TaN(0001) (θ phase), NH-terminated with every next-layer N site filled by NH, reaction N-Ta(NtBu)(NEt2)2* + NH2 → N-Ta(NtBu)(NEt2)(NEtCHMe)* + NH3 (hydrogen abstraction by a radical; following N-H* + Ta(NtBu)(NEt2)3 → N-Ta(NtBu)(NEt2)2* + HNEt2; the grafted Ta is bonded to one N of the surface), surface supercell of 0.89 nm² by r2SCAN+rVV10 => Bader charge on the reacting C atom in the transition state 0.34 e, Bader charge on the reacting H atom in the transition state 0.16 e, Bader charge on the reacting N atom in the transition state -0.86 e